Simulation summary

We ran rev-vdW-DF2 on AlH3F adsorbed on the W (110) facet and found that its shortest bond from adsorbate Al to surface W is 2.71 Å, its shortest bond from adsorbate H to surface W is 1.81 Å, its Al-F bond length within the adsorbate is 1.66 Å and its longest Al-H bond length within the adsorbate is 1.85 Å.